Simulation summary

At the DFT (PBE) level, KSn4P3O12 in R3c (+1.2% biaxial strain in the (0001) plane) shows a reciprocal of the direction-averaged inverse hole effective mass of 2.403 m0, a strain energy of -0.082 meV atom⁻¹ and an average of the two in-plane principal stresses (tension taken as positive) of 0.272 GPa.